Computed values

formula, space group, functional, result
MnRh2Ga3, P4/mmm, r²SCAN, interband ε_2 at 0.5 eV 64; interband ε_2 at 0.75 eV 46; interband ε_2 at 1 eV 35; interband ε_2 at 1.25 eV 32; interband ε_2 at 1.5 eV 24; interband ε_2 at 2 eV 15
Rh2SiAs, Pmn21, r²SCAN, interband ε_2 at 3 eV 17; interband ε_2 at 5 eV 11
TiIrGa2, Cmcm, r²SCAN, interband ε_2 at 3 eV 19; interband ε_2 at 5 eV 8.8
Sr2Pt3Si5, Ibam, r²SCAN, interband ε_2 at 3 eV 11; interband ε_2 at 5 eV 8.2
Sr2Pd2In, Fdd2, r²SCAN, interband ε_2 at 0.5 eV 70; interband ε_2 at 0.75 eV 61; interband ε_2 at 1 eV 40; interband ε_2 at 1.25 eV 28; interband ε_2 at 1.5 eV 20; interband ε_2 at 2 eV 11
Y4NiS3, P2/c, r²SCAN, interband ε_2 at 0.5 eV 60; interband ε_2 at 0.75 eV 31; interband ε_2 at 1 eV 22; interband ε_2 at 1.25 eV 13; interband ε_2 at 1.5 eV 9.0; interband ε_2 at 2 eV 8.2
Ta3WRu2, P4/mmm, r²SCAN, interband ε_2 at 0.5 eV 62; interband ε_2 at 0.75 eV 41; interband ε_2 at 1 eV 35; interband ε_2 at 1.25 eV 32; interband ε_2 at 1.5 eV 31; interband ε_2 at 2 eV 36
Sc2MgTiO, P4/mmm, r²SCAN, interband ε_2 at 0.5 eV 32; interband ε_2 at 0.75 eV 44; interband ε_2 at 1 eV 34; interband ε_2 at 1.25 eV 24; interband ε_2 at 1.5 eV 23; interband ε_2 at 2 eV 14
Hf4ZnGe, P4/mcc, r²SCAN, interband ε_2 at 0.5 eV 67; interband ε_2 at 0.75 eV 35; interband ε_2 at 1 eV 31; interband ε_2 at 1.25 eV 27; interband ε_2 at 1.5 eV 18; interband ε_2 at 2 eV 14
Ca6Au5Ge, Cmmm, r²SCAN, interband ε_2 at 3 eV 5.5; interband ε_2 at 5 eV 4.9
La2FeCuN, P4/mmm, r²SCAN, interband ε_2 at 3 eV 9.7; interband ε_2 at 5 eV 6.5
Co6Zn2CN, P4/mmm, r²SCAN, interband ε_2 at 0.5 eV 38; interband ε_2 at 0.75 eV 33; interband ε_2 at 1 eV 25; interband ε_2 at 1.25 eV 21; interband ε_2 at 1.5 eV 27; interband ε_2 at 2 eV 17
Mg4ZnGa2, R-3m, r²SCAN, interband ε_2 at 0.5 eV 47; interband ε_2 at 0.75 eV 14; interband ε_2 at 1 eV 19; interband ε_2 at 1.25 eV 27; interband ε_2 at 1.5 eV 30; interband ε_2 at 2 eV 43
HfZrRhPd, F-43m, r²SCAN, interband ε_2 at 3 eV 6.5; interband ε_2 at 5 eV 13
MgFeRh2, Fm-3m, r²SCAN, interband ε_2 at 0.5 eV 10; interband ε_2 at 0.75 eV 6.9; interband ε_2 at 1 eV 12; interband ε_2 at 1.25 eV 30; interband ε_2 at 1.5 eV 33; interband ε_2 at 2 eV 30
Ti3Mn2Pt, P4/mmm, r²SCAN, interband ε_2 at 0.5 eV 46; interband ε_2 at 0.75 eV 37; interband ε_2 at 1 eV 41; interband ε_2 at 1.25 eV 40; interband ε_2 at 1.5 eV 35; interband ε_2 at 2 eV 32